formula, space group, case, method, remark, formation enthalpy [eV/atom]
LaTiGe3, P63/mmc, -, MACE-MPA-0 (machine-learned potential), -, -0.73
PtCoNi2B2, #42, -, DFT-r2SCAN, doubtful: it includes the strain energy of another functional's geometry, -0.17
Ga3P2Sb, #156, -, revTPSS, doubtful: it includes the strain energy of another functional's geometry, -0.21
ordered Cr2Ga0.5Al0.5C, #187, -, DFT-PBE, doubtful: it includes the strain energy of another functional's geometry, -0.17
ordered Ga0.625Al0.375P0.375As0.625, #156, -, PET-OMAD-S (machine-learned potential), -, -0.38
CoPtNi2Si4, Pm, -, SevenNet-l3i5 (machine-learned potential), -, -0.57
WMoO6, P4/mmm, -, DFT-r2SCAN, -, -2.14
Pb2HfSnO6, #83, -, DFT-PBEsol, -, -2.01
Sr2ZrRuO6, #87, -, PW91, doubtful: it includes the strain energy of another functional's geometry, -2.66
Mo2Re2S7Se, P3m1, -, PBE+D3(BJ), -, -0.68
ordered In0.5Ga0.5As0.5Sb0.5, #8, -, DFT-PBEsol, -, -0.14
Cd3SSeTe, #44, -, optB88-vdW, doubtful: it includes the strain energy of another functional's geometry, -0.57
Zr2InS3, #164, -, DFT-PBE, -, -1.27
Pb7S4Se3, #166, "R-3m ordering, 29% unlike pairs", RPBE, -, -0.51
Pb3HfSn2O9, #65, -, SevenNet-0 (machine-learned potential), -, -1.80
AgZrS2, #160, -, DFT-r2SCAN, doubtful: it includes the strain energy of another functional's geometry, -1.15